Ta2AlC MAX phase (P63/mmc) (averaged over orientations, single crystal with fully diffuse surfaces) was studied in PBEsol + a Boltzmann size-effect model (remark: not checked against measurements; its bulk resistivity comes from a calculation that missed its lab check), where its thin-film resistivity at 295 K and 5 nm thickness equals 44.3 micro-ohm cm, its thin-film resistivity at 295 K and 10 nm thickness equals 33.4 micro-ohm cm, its thin-film resistivity at 295 K and 20 nm thickness equals 27.6 micro-ohm cm and its thin-film resistivity at 295 K and 50 nm thickness equals 24.1 micro-ohm cm.